Simulation summary

silicon-I, In_Si center, q = -1
functional: HSE06 (partly with r2SCAN force constants) + T-matrix
remark: not checked against measurements
resonant phonon-scattering frequency: 2.4 THz

wurtzite beryllium oxide, As_O center, q = -1
functional: r2SCAN + T-matrix
remark: not checked against measurements; the defect's scattering is probably a little low; a weak resonance can come from the cell's size; the change in the bonds probably reaches beyond the atoms calculated
resonant phonon-scattering frequency: 5.2 THz

zinc-blende Ge0.5Si0.5, Zn_i center, ordered approximant, zero net defect charge
functional: r2SCAN + T-matrix
remark: not checked against measurements; the real, disordered material conducts heat much less well
resonant phonon-scattering frequency: 2.2 THz

carbon (C) (Fd-3m), Zn_C center, q = -2
functional: PBEsol (partly with r2SCAN force constants) + T-matrix
remark: not checked against measurements; from a small supercell, whose images affect the defect strongly
resonant phonon-scattering frequency: 7.9 THz

4H-silicon carbide (P6_3mc), Te_C center, 4H polytype, quasicubic carbon site, +2 charge state
functional: r2SCAN + T-matrix
remark: not checked against measurements; the defect's scattering is probably a little low; a weak resonance can come from the cell's size
resonant phonon-scattering frequency: 3.5 THz

β-Si3N4 (P63/m), Mn on Si's site, charge -2, 5 unpaired electrons
functional: HSE06 (partly with r2SCAN force constants) + T-matrix
remark: not checked against measurements; the defect's scattering is probably a little low; a weak resonance can come from the cell's size; leaves out scattering by the defect's spin or reorientation; this method makes the pure crystal's conductivity far too high
resonant phonon-scattering frequency: 4.7 THz

zinc-blende indium phosphide, Au_In center, q = -2
functional: HSE06 (partly with r2SCAN force constants) + T-matrix
remark: not checked against measurements; the defect's scattering is probably a little low; a weak resonance can come from the cell's size
resonant phonon-scattering frequency: 1.2 THz

wurtzite GaN (P63mc), Al on Ga's site, neutral
functional: r2SCAN + T-matrix
remark: not checked against measurements
resonant phonon-scattering frequency: 7.6 THz

diamond-cubic Ge (Fd-3m), In on Ge's site, charge -1
functional: PBEsol (partly with r2SCAN force constants) + T-matrix
remark: not checked against measurements; the host's gap nearly or wholly closes in this functional
resonant phonon-scattering frequency: 1.6 THz

β-gallium oxide (C2/m), Y_Ga center, octahedral Ga site, neutral charge state
functional: r2SCAN + T-matrix
remark: not checked against measurements
resonant phonon-scattering frequency: 2.3 THz

BN (F-43m), P on B's site, neutral
functional: r2SCAN + T-matrix
remark: not checked against measurements
resonant phonon-scattering frequency: 9.1 THz

rock-salt magnesium oxide, Fe_i center, charge state +2, 4 unpaired electrons
functional: r2SCAN + T-matrix
remark: not checked against measurements; the defect's scattering is probably a little low; a weak resonance can come from the cell's size; leaves out scattering by the defect's spin or reorientation; rough, as an atom is too loosely held to be harmonic
resonant phonon-scattering frequency: 1.7 THz

wurtzite indium nitride, H_N center, q = +2
functional: r2SCAN + T-matrix
remark: not checked against measurements; the defect's scattering is probably a little low; a weak resonance can come from the cell's size; rough, as an atom is too loosely held to be harmonic
resonant phonon-scattering frequency: 1.4 THz

zinc-blende gallium arsenide, Er_Ga center, electrically neutral
functional: HSE06 (partly with r2SCAN force constants) + T-matrix
remark: not checked against measurements; from a small supercell, whose images affect the defect strongly
resonant phonon-scattering frequency: 1.4 THz

ZnInGaO4 (R3m), V on Zn's site, ordered model, charge +3
functional: HSE06 (partly with r2SCAN force constants) + T-matrix
remark: not checked against measurements; the defect's scattering is probably a little low; a weak resonance can come from the cell's size; the real, disordered material conducts heat much less well
resonant phonon-scattering frequency: 2.2 THz

cubic boron arsenide, P_B center, q = +2
functional: PBEsol (partly with r2SCAN force constants) + T-matrix
remark: not checked against measurements; from a small supercell, whose images affect the defect strongly
resonant phonon-scattering frequency: 4.0 THz

zinc-blende aluminum arsenide (F-43m), C_Al center, q = +1
functional: PBEsol (partly with r2SCAN force constants) + T-matrix
remark: not checked against measurements; the defect's scattering is probably a little low; a weak resonance can come from the cell's size
resonant phonon-scattering frequency: 4.1 THz

zinc-blende gallium antimonide, H_Sb center, relaxed off-site H, interstitial–vacancy-like configuration, defect charge -2
functional: HSE06 (partly with r2SCAN force constants) + T-matrix
remark: not checked against measurements; the defect's scattering is probably a little low; a weak resonance can come from the cell's size; from a small supercell, whose images affect the defect strongly; rough, as an atom is too loosely held to be harmonic
resonant phonon-scattering frequency: 1.1 THz

zinc-blende boron phosphide (F-43m), Ga_B center, electrically neutral
functional: HSE06 (partly with r2SCAN force constants) + T-matrix
remark: not checked against measurements
resonant phonon-scattering frequency: 4.7 THz

zinc-blende GaP (F-43m), Hf on Ga's site, charge +1
functional: r2SCAN + T-matrix
remark: not checked against measurements; the defect's scattering is probably a little low; a weak resonance can come from the cell's size
resonant phonon-scattering frequency: 2.0 THz

w-aluminum nitride, Zn_Al center, q = -1
functional: HSE06 (partly with r2SCAN force constants) + T-matrix
remark: not checked against measurements; the defect's scattering is probably a little low; a weak resonance can come from the cell's size
resonant phonon-scattering frequency: 4.8 THz

zinc telluride (ZnTe) (F-43m), Cd_Zn center, electrically neutral
functional: HSE06 (partly with r2SCAN force constants) + T-matrix
remark: not checked against measurements; a lower structure may have been missed; this charge state may not be the stable one
resonant phonon-scattering frequency: 1.3 THz

wurtzite zinc oxide (P6_3mc), Bi_Zn center, q = +1
functional: HSE06 (partly with r2SCAN force constants) + T-matrix
remark: not checked against measurements; the defect's scattering is probably a little low; a weak resonance can come from the cell's size
resonant phonon-scattering frequency: 1.3 THz